First-principles data

1. reaction SiCl* → Cl* + Si* on Si/Ti-terminated Ti5Si3(0001): harmonic transition-state theory on RPBE//rev-vdW-DF2 (remark: the program warned about an electronic state; its magnetic state may differ from rev-vdW-DF2's; the barrier may be too low, as DFT didn't follow the whole path) log10(kf/s⁻¹) at 200 °C 11.9, log10(kf/s⁻¹) at 300 °C 12.0, log10(kf/s⁻¹) at 400 °C 12.0
2. N2(a) → 2 N(a) over Ru(0001) predosed with F to 11.8 atoms/nm², periodic surface cell of 1.02 square nanometres: harmonic transition-state theory on optB88-vdW//rev-vdW-DF2 (remark: the same calculation in rev-vdW-DF2 missed its lab check on clean surfaces' barriers) log10(kf/s⁻¹) at 200 °C -25.8, log10(kf/s⁻¹) at 300 °C -19.2, log10(kf/s⁻¹) at 400 °C -14.6, log10 kb (s⁻¹ per site, unit coverages) at 300 °C -16.1, log10 of the reactive sticking coefficient at 300 °C, neglecting site blocking by the layer -31.6
3. reaction Mo(CH2CHCH2)Cp(CO)* → Mo(CH2CHCH2)(CO)* + (Cp)* on Mo(321): harmonic transition-state theory on rev-vdW-DF2 (remark: this method missed its lab check on barriers; the saddle is mainly another motion than the bond's breaking) log10(kf/s⁻¹) at 200 °C 10.7, log10(kf/s⁻¹) at 300 °C 11.0, log10(kf/s⁻¹) at 400 °C 11.3, log10 kb (s⁻¹ per site, unit coverages) at 300 °C 4.6
4. reaction MoH(Cp)* → Mo(Cp)* + H* on Mo/N-terminated β-Mo2N(001): harmonic transition-state theory on r²SCAN+rVV10//rev-vdW-DF2 (remark: the same calculation in rev-vdW-DF2 missed its lab check on barriers) log10(kf/s⁻¹) at 200 °C 7.0, log10(kf/s⁻¹) at 300 °C 8.2, log10(kf/s⁻¹) at 400 °C 9.1, log10 kb (s⁻¹ per site, unit coverages) at 300 °C 10.5
5. hydrogenation of the surface acac ligand to Hacac* by CH3OH*, leaving CH3O*, on Ir(211), Hacac: acetylacetone (enol), acac: acetylacetonate: harmonic transition-state theory on rev-vdW-DF2 (remark: this method missed its lab check on barriers) log10 of the forward reaction rate per site in s⁻¹ at unit coverages and 200 °C 7.1, log10 of the forward reaction rate per site in s⁻¹ at unit coverages and 300 °C 8.0, log10 of the forward reaction rate per site in s⁻¹ at unit coverages and 400 °C 8.6, log10 kb (s⁻¹ per site, unit coverages) at 300 °C 7.5
6. the reaction NHNH* → 2 NH* on Rh(111): harmonic transition-state theory on RPBE//rev-vdW-DF2 log10(kf/s⁻¹) at 200 °C 4.0, log10(kf/s⁻¹) at 300 °C 5.6, log10(kf/s⁻¹) at 400 °C 6.7, log10 kb (s⁻¹ per site, unit coverages) at 300 °C -8.6, log10 of the reactive sticking coefficient at 300 °C -2.5
7. SiHF3* → SiHF2* + F* on the Si-terminated NbSi2(10-12) surface: harmonic transition-state theory on rev-vdW-DF2 (remark: this method missed its lab check on barriers) log10(kf/s⁻¹) at 200 °C 8.8, log10(kf/s⁻¹) at 300 °C 9.3, log10(kf/s⁻¹) at 400 °C 9.7, log10 kb (s⁻¹ per site, unit coverages) at 300 °C 8.0, log10 of the reactive sticking coefficient at 300 °C -4.0
8. reaction Ti(CH3CH(CH2)CH3)(N(CH3)2)2Cl* → Ti(CH3C(CH2)CH3)(N(CH3)2)2Cl* + H* on Al-terminated γ-TiAl(110): harmonic transition-state theory on r²SCAN+rVV10//rev-vdW-DF2 (remark: the same calculation in rev-vdW-DF2 missed its lab check on barriers; the slab's lower magnetic state isn't used; further bonds break past the saddle) log10(kf/s⁻¹) at 200 °C 1.0, log10(kf/s⁻¹) at 300 °C 3.1, log10(kf/s⁻¹) at 400 °C 4.7, log10 kb (s⁻¹ per site, unit coverages) at 300 °C 3.4
9. PO* + * → O* + P* on Al-terminated RuAl(100), with * a surface site: harmonic transition-state theory on r²SCAN+rVV10//rev-vdW-DF2 (remark: the same calculation in rev-vdW-DF2 missed its lab check on barriers) log10(kf/s⁻¹) at 200 °C 7.6, log10(kf/s⁻¹) at 300 °C 8.5, log10(kf/s⁻¹) at 400 °C 9.2, log10 kb (s⁻¹ per site, unit coverages) at 300 °C 1.1
10. reaction SiCl* + H* → HCl* + Si* on Ru/Si-terminated CsCl-type RuSi(110): harmonic transition-state theory on optB88-vdW//rev-vdW-DF2 (remark: the same calculation in rev-vdW-DF2 missed its lab check on barriers) log10 of the forward reaction rate per site in s⁻¹ at unit coverages and 200 °C -2.8, log10 of the forward reaction rate per site in s⁻¹ at unit coverages and 300 °C 0.0, log10 of the forward reaction rate per site in s⁻¹ at unit coverages and 400 °C 1.9, log10 kb (s⁻¹ per site, unit coverages) at 300 °C 11.7
11. reaction MoH2(Cp)* → MoH(Cp)* + H* on Si-terminated hexagonal MoSi2(10-11): harmonic transition-state theory on RPBE//rev-vdW-DF2 log10(kf/s⁻¹) at 200 °C 10.7, log10(kf/s⁻¹) at 300 °C 11.2, log10(kf/s⁻¹) at 400 °C 11.5, log10 kb (s⁻¹ per site, unit coverages) at 300 °C 9.3
12. elementary step CCHCCHC(ad) → CCHC(ad) + CHC(ad) on TiSi(210) terminated by Si atoms (axis order b < c < a): harmonic transition-state theory on r²SCAN+rVV10//rev-vdW-DF2 (remark: the same calculation in rev-vdW-DF2 missed its lab check on barriers; the barrier may be too low, as DFT didn't follow the whole path) log10(kf/s⁻¹) at 200 °C -0.3, log10(kf/s⁻¹) at 300 °C 2.1, log10(kf/s⁻¹) at 400 °C 3.8, log10 kb (s⁻¹ per site, unit coverages) at 300 °C 4.7
13. loss of one CH3CH(CH2)CH3 ligand from Al(CH3CH(CH2)CH3)2I* to form Al(CH3CH(CH2)CH3)I* and CH3CH(CH2)CH3* on aluminum-terminated Al3Ti(110): harmonic transition-state theory on r²SCAN+rVV10//rev-vdW-DF2 (remark: the same calculation in rev-vdW-DF2 missed its lab check on barriers; no saddle, as the path falls straight to the products) log10(kf/s⁻¹) at 200 °C 13.0, log10(kf/s⁻¹) at 300 °C 13.1, log10(kf/s⁻¹) at 400 °C 13.1, log10 kb (s⁻¹ per site, unit coverages) at 300 °C 10.2, log10 of the reactive sticking coefficient at 300 °C 0.0
14. fragmentation of adsorbed SiH3SiHSiH3 into SiH3SiH and SiH3 adspecies on Si-terminated Mo3Si(110): harmonic transition-state theory on r²SCAN+rVV10//rev-vdW-DF2 (remark: the same calculation in rev-vdW-DF2 missed its lab check on barriers; an adsorbate has partly split) log10(kf/s⁻¹) at 200 °C 8.6, log10(kf/s⁻¹) at 300 °C 9.4, log10(kf/s⁻¹) at 400 °C 9.9, log10 kb (s⁻¹ per site, unit coverages) at 300 °C 2.1
15. reaction Ni(CH2CHCH2)(Cp)* → Ni(CH2CHCH2)* + (Cp)* on Ni(111): harmonic transition-state theory on optB88-vdW//rev-vdW-DF2 (remark: the same calculation in rev-vdW-DF2 missed its lab check on barriers; the saddle is mainly another motion than the bond's breaking) log10(kf/s⁻¹) at 200 °C 8.0, log10(kf/s⁻¹) at 300 °C 8.7, log10(kf/s⁻¹) at 400 °C 9.2, log10 kb (s⁻¹ per site, unit coverages) at 300 °C -4.9, log10 of the reactive sticking coefficient at 300 °C -0.1
16. CH3CHCH3* → CH3CCH3* + H* on the Si-terminated NiSi2(111) surface: harmonic transition-state theory on r²SCAN+rVV10//rev-vdW-DF2 (remark: the same calculation in rev-vdW-DF2 missed its lab check on barriers) log10(kf/s⁻¹) at 200 °C -5.5, log10(kf/s⁻¹) at 300 °C -2.3, log10(kf/s⁻¹) at 400 °C 0.0, log10 kb (s⁻¹ per site, unit coverages) at 300 °C 6.9
17. TaN(10-11) surface reaction Ta(NH3)Cl* → Ta(NH2)Cl* + H* (ε phase, N-terminated slab): harmonic transition-state theory on optB88-vdW//rev-vdW-DF2 (remark: the same calculation in rev-vdW-DF2 missed its lab check on barriers) log10(kf/s⁻¹) at 200 °C 7.2, log10(kf/s⁻¹) at 300 °C 8.0, log10(kf/s⁻¹) at 400 °C 8.6, log10 kb (s⁻¹ per site, unit coverages) at 300 °C -5.8
18. dissociation step *CH2NH → *CH2 + *NH on the (100) facet of TiN terminated by both N and Ti: harmonic transition-state theory on RPBE//rev-vdW-DF2 (remark: the barrier may be too low, as DFT didn't follow the whole path) log10(kf/s⁻¹) at 200 °C -3.7, log10(kf/s⁻¹) at 300 °C -0.7, log10(kf/s⁻¹) at 400 °C 1.4, log10 kb (s⁻¹ per site, unit coverages) at 300 °C 9.4, log10 of the reactive sticking coefficient at 300 °C -13.5
19. reaction Al(Me-amd)Cl2* → AlCl2* + Me-amd* on Al-terminated θ-CuAl2(001), Me-amd: N,N'-dimethylacetamidinate: harmonic transition-state theory on r²SCAN+rVV10//rev-vdW-DF2 (remark: the same calculation in rev-vdW-DF2 missed its lab check on barriers) log10(kf/s⁻¹) at 200 °C 6.8, log10(kf/s⁻¹) at 300 °C 8.1, log10(kf/s⁻¹) at 400 °C 9.0, log10 kb (s⁻¹ per site, unit coverages) at 300 °C 8.8, log10 of the reactive sticking coefficient at 300 °C 0.0
20. SiBrCl* → SiCl* + Br* on the Si-terminated TaSi2(10-12) surface: harmonic transition-state theory on RPBE//rev-vdW-DF2 log10(kf/s⁻¹) at 200 °C 9.2, log10(kf/s⁻¹) at 300 °C 9.8, log10(kf/s⁻¹) at 400 °C 10.2, log10 kb (s⁻¹ per site, unit coverages) at 300 °C 4.5
21. BH2OC(CH3)(CHC(CH3)(O))* → BHOC(CH3)(CHC(CH3)(O))* + H* on Co(0001): harmonic transition-state theory on optB88-vdW//rev-vdW-DF2 (remark: the same calculation in rev-vdW-DF2 missed its lab check on barriers) log10(kf/s⁻¹) at 200 °C 12.1, log10(kf/s⁻¹) at 300 °C 12.4, log10(kf/s⁻¹) at 400 °C 12.6, log10 kb (s⁻¹ per site, unit coverages) at 300 °C 9.7, log10 of the reactive sticking coefficient at 300 °C 0.0
22. elementary step SiBr3Cl* + * → SiBr3* + Cl* on tetragonal WSi2(112) with Si termination: harmonic transition-state theory on optB88-vdW//rev-vdW-DF2 (remark: the same calculation in rev-vdW-DF2 missed its lab check on barriers) log10(kf/s⁻¹) at 200 °C 7.2, log10(kf/s⁻¹) at 300 °C 8.3, log10(kf/s⁻¹) at 400 °C 9.1, log10 kb (s⁻¹ per site, unit coverages) at 300 °C -6.1, log10 of the reactive sticking coefficient at 300 °C -3.5